DFT results

We ran DD-r2SCAN on P on Si's site in ZrSiO4 (I41/amd) (net spin 1 μB at charge -2 and 0 μB at charge -3, in a metastable form at charge -3) (remark: one charge is never the lowest (negative U); a lower electronic state was found; such barriers missed their lab check, and real ones can be far lower) and found that its classical activation energy for electron capture at charge -2, from the CC diagram is 0.09 eV and its ΔEb for e⁻ capture (Marcus), initial charge state -2 is 0.07 eV.

We ran r2SCAN ΔSCF on a Ga atom (neighbours O at 1.85, 1.85, 1.85 and 1.87 Å; nearest metal Ga at 2.94 Å; 2.57 Å from the defect) at an O vacancy (charge +2; the missing O was bonded to 3 Ga; nearest metals Ga at 2.2 Å, Ga at 2.6 Å, Ga at 2.6 Å, Ga at 3.1 Å and Ga at 3.2 Å) in indium gallium oxide (amorphous, 1 In per 2 Ga) (remark: not checked against measurements; a learned potential made the glass; includes a lasting rearrangement of the glass; without the cell's charged background, about 0.2 eV higher per unit of positive charge) and found that its ΔBE(Ga 2p) relative to the Ga mean in the defect-free film is 0.53 eV.

When rocksalt-structured Al0.67Sc0.33N with 4.17% of its cation sites taken by Mg and 4.17% by Ti (stress-free, one quasi-random Al28Sc16Ti2Mg2N48 cell) is calculated with r2SCAN+rVV10, the effective coordination number of aluminum is 5.8, the average length of bonds to Al is 2.073 angstrom, the effective coordination number of scandium is 5.9, the average length of bonds to Sc is 2.165 angstrom, the effective coordination number of magnesium is 5.8 and the average length of bonds to Mg is 2.167 angstrom.

When Ar at an interstitial site (Ar_i) in rutile GeO2 (P42/mnm) is calculated with r2SCAN, the Bader charge of the Ar atom in charge state 0 is -0.09 e.

When InN:C (P6₃mc) with [C] = 8.9×10²⁰ cm⁻³ (2.78% of In sites) (periodic array of neutral dopants, at the undoped r2SCAN lattice, site symmetry m) is calculated with r2SCAN (remark: not checked against measurements), the SOC-induced change in EF − E_CBM (undoped host, rigid-band approximation, same electron concentration) is -0.002 eV.

We ran B3LYP-D4/C-PCM on the first transition state in the aqueous cleavage of the Ga-N bond of GaF2(H2O)-NHGa(OH)2(H2O) (a cluster model of GaN) by HF with H3O⁺ (3 further explicit waters, etchant at 1 mol/L, its parts already together, a path on which the metal first binds the new group; at this point: Ga-F forms and H transfer) and found that its length of the Ga–N bond to the leaving group is 1.944 angstrom, its magnitude of the unstable-mode frequency is 80 cm⁻¹, its forming Ga–F bond distance is 2.624 angstrom and its angle between the incoming and leaving groups at the reaction center is 77 degrees.

When [Ir(C2H3O2)(H2O)5]²⁺(aq) (octahedral, singlet, ligand bound by 1 carboxyl O; ligand, in any protonation state: acetate) is calculated with ωB97M-V/SMD//B3LYP-D4 with no outer waters, the net atomic charge of iridium from intrinsic atomic orbitals is 1.38 e, the q(CH3COO), IAO is -0.51 e, the mean IAO fragment charge per aquo ligand is 0.23 e and the IAO partial charge of the most positively charged hydrogen atom is 0.455 e.

We ran ωB97M-V/C-PCM//B3LYP-D4 on Ge–Se bond cleavage in GeH2(OH)-SeGeH3 (a cluster model of GeSe) by H3PO4 in aqueous solution (3 further explicit waters, etchant at 1 mol/L, direct path with no adduct) (remark: this method missed its lab check; the change with temperature is unreliable; rough, as its top isn't a saddle) and found that its log₁₀(k_TST/s⁻¹) per bond (80 °C, [etchant] = 1 M) is -1.2 and its log₁₀(k_TST/s⁻¹) per bond (160 °C, [etchant] = 1 M) is -0.5.

We ran r2SCAN on an extra Ar atom in amorphous Ti35Si22N43 (in one cell, at the highest saddle of the easiest endless path, with nearby atoms Ti 2.49, N 2.51, Ti 2.52, N 2.56, Si 2.56, Si 2.63, N 2.68, N 2.68, N 2.78, Ti 3.00 Å away, without zero-point energy) (remark: not checked against measurements; for H in metallic glasses such barriers are mostly above the measured ones; a learned potential made the glass) and found that its apparent activation energy of Ar permeation per atom, gas-phase reference is 7.53 eV.

When W replacing Zn (W_Zn) in ordered Mg0.5Zn0.5Se (P-4m2) (an ordered alloy) is calculated with r2SCAN+rVV10 with HSE06 band edges, the zero-phonon line for electron capture in charge state +2 is 1.52 eV, the Franck–Condon shift for electron capture at charge +2 is 0.43 eV, the average vibrational quantum for electron capture by a centre of charge +2 is 27 meV, the lower limit of the Huang-Rhys parameter for electron capture at q = +2 is 15.9, the classical nonradiative multiphonon (NMP) barrier for electron capture in charge state +2 is 0.69 eV and the emission linewidth at room temperature for electron capture by the +2 charge state is 0.37 eV.

We ran r2SCAN+rVV10 on an isolated Ta atom on suspended single-layer h-BN containing a V_B, strained 6% biaxially in tension (remark: this method missed its lab check) and found that its lowest-energy-site energy with respect to an adatom on the pristine monolayer is -11.30 eV and its energy at the top of the pass-through path measured from the adatom state on the pristine monolayer is -11.27 eV.

We ran HSE06 on r2SCAN geometries on an O atom (bonded to 2 In and 2 Zn; 3.66 Å from the defect) at an O vacancy (charge +2; the missing O was bonded to 4 Zn; nearest metals Zn at 1.9 Å, Zn at 2.0 Å, Zn at 2.1 Å, Zn at 2.9 Å and Zn at 3.3 Å) in indium zinc oxide (amorphous, 1 In per 5 Zn) (remark: such values missed their lab check; a learned potential made the glass) and found that its ¹⁷O quadrupole coupling C_Q (eQV_zz/h) is -2.31 MHz.

When an O atom (bonded to 2 In and 1 Ga; 3.85 Å from the defect) at an O vacancy holding one H (charge +1; as H on metal; the missing O was bonded to 3 In and 1 Ga; nearest metals Ga at 1.9 Å, In at 2.3 Å, In at 2.6 Å, In at 2.7 Å and Ga at 3.6 Å) in indium gallium oxide (amorphous, 1 In per 1 Ga) is calculated with HSE06 on r2SCAN geometries (remark: such values missed their lab check; a learned potential made the glass), the ¹⁷O quadrupole coupling C_Q (eQV_zz/h) is 5.99 MHz.

When Zn-doped wurtzite BeO with Zn on 4.17% of cation sites (stress-free, one quasi-random Be46Zn2O48 cell, uniform polarization reversal through the layered hexagonal structure) is calculated with r2SCAN+rVV10, the V/N_cation at the transition state is 16.37 Å^3, the c/a ratio in the transition-state geometry is 1.896 and the calculated bandgap energy (at the transition state) is 6.20 eV.

When the Ca-In pair (Ca_Ga–In_Ga) in β-Ga2O3 (C2/m) (charge -1, on the Ga site with 6 O at 1.94 to 2.07 Å, atom: Ca with 6 O at 2.16 to 2.33 Å, part of the defect) is calculated with r2SCAN, the Ca Bader charge q (ground state) is 1.55 e.

When a shorted capacitor of wurtzite Al0.67Sc0.33N (0001) between Pt(111) electrodes (8 cation planes thick, ordered alloy with zigzag chains of the rarer cation, fcc Pt strained to fit the film, abrupt single-domain model, polarized from bottom to top, with one added N atom in the layer of cation plane 4 from the bottom, one per 55 Å², neutral cell) is calculated with r2SCAN+rVV10 (remark: not checked against measurements), the defect formation energy of the additional N, from N2 at 0 K, without corrections is 3.13 eV, the Bader electron transfer ΔN (defect → bottom-electrode atoms) is -0.08, the number of electrons donated by the defect to the top electrode's own atoms (Bader analysis) is -0.09 and the Bader charge of the added N is -1.34 e.

We ran HISS on the Al-N pair (Al_Ge–N_Ge) in Ge (net spin 0 μB at charge 0 and 1 μB at charge -1) (remark: one charge is never the lowest (negative U); such values missed their lab check) and found that its E_rel (q = 0, from the q = -1 geometry) is 0.59 eV, its dimensionless Huang–Rhys coupling constant S for the defect relaxing in charge state 0 from its charge -1 geometry is 24, its effective mode energy in charge state 0, one-dimensional 0/-1 configuration coordinate is 25 meV and its effective mode energy in charge state -1, one-dimensional 0/-1 configuration coordinate is 13 meV.

When the recoil ejection of InCl from the surface of restructured form of amorphous InGaZnO4 with OH, subsequently with OH swapped for Cl at 3.4/nm² (kick along the outward normal to the group InCl as a whole, which has 4 In-O bonds to the surface and whose In lies 1.89 Å below the highest atom, 1.16 nm² cell at 0 K, one trajectory after a recoil of 14.02 eV, the departing fragment being the kicked atoms with any ligands that hung on them, less any that have broken away) is calculated with r2SCAN molecular dynamics (remark: a learned potential made the glass), the local magnetic moment of the ejected fragment (atomic spheres) at 122.8 fs is 0.41 μB, the local magnetic moment of the ejected fragment (atomic spheres) at 157.3 fs is 0.46 μB and the local magnetic moment of the ejected fragment (atomic spheres) at 196.3 fs is 0.43 μB.

We ran r2SCAN+rVV10 on the band of the rock of CH3 bonded to C (mixed with the O-C stretch of CH2 bonded to C and O; C-C stretch of CH3 bonded to C; the 2nd highest in wavenumber of 3 such; one mode per cell) at the reacting site after the step O-H* + Hf(OEt)4 → O-Hf(OEt)3* + EtOH on α-cristobalite SiO2(101) surface with 4.9 single silanol groups per nm² (1.6 nm² cell) (remark: such values missed their lab check in r2SCAN+rVV10; the product may have lower forms) and found that its harmonic vibrational frequency is 1115 cm⁻¹.

We ran RPBE//rev-vdW-DF2 on bond cleavage in cyclo[C(CO)CHCHCHCH]* yielding cyclo[CCHCHCHCH]* and CO* on the Rh(100) slab (remark: not checked against measurements) and found that its ΔEr (each adsorbed species calculated separately) is -0.13 eV.

When an Al atom dissolved interstitially in amorphous W36Si14N50 (relaxed from the largest voids, mean over sites) is calculated with PBEsol on r2SCAN geometries (remark: not checked against measurements; a learned potential made the glass; the glass settled further at some sites; an estimate, as the glass settled further at some sites), the heat of solution relative to bulk Al is -1.00 eV.

When interstitial Cl in rhombohedral Bi2Se3 (R-3m) is calculated with HSE06 (remark: a lower state may be missing; this method missed its lab check), the q_max (stable charge states) is 1 e.

We ran PBEsol ΔSCF on r2SCAN+rVV10 geometries on a surface N atom (bonded to 3 Si; 2.0 Å below the adsorbate-free surface's top heavy atom; N-Si 1.75 to 1.77 Å) beside intact adsorbed Hf(NMe2)4 on bare β-Si3N4 (10-10) surface (coverage 0.76 per nm²) (remark: its lab check passed, but had no case like this; at best metastable, as a reacted form is lower; a bond of the surface opens) and found that its EB(N 1s) (adsorbate-free surface E_vac = 0, calibrated to one experimental line) is 403.42 eV and its nitrogen 1s core-electron binding energy shift (ΔCEBE) from the same level in the substrate is -0.24 eV.

When the reaction CH3OH* → CH3* + OH* on Ru(10-15) precovered with 1.8 (EtCp) per nm² (1.69 nm² cell) is calculated with optB88-vdW//rev-vdW-DF2 (remark: the same calculation in rev-vdW-DF2 missed its lab check on clean surfaces' barriers; any barrier to entering the layer is left out; only an estimate, as no saddle converged), the apparent activation energy relative to the gas-phase reactant is -0.36 eV.